Computed values

- monoclinic ZrO2 (space group P21/c), Co on Zr's site, charge 0, spin 5/2, about C1 symmetry, nucleus: O with 3 Zr at 2.13 to 2.30 Å and 1 Co at 2.15 Å, 2.15 Å from the atom with the most spin: PBEsol on HSE06 geometries ¹⁷O A_iso -8.31 MHz, ¹⁷O anisotropic hfi parameter (A∥ − a)/2 -2.79 MHz, nuclear quadrupole coupling constant of ¹⁷O -1.67 MHz, ∫(ρ↑ − ρ↓) dV over the atom's Voronoi cell 0.122 electrons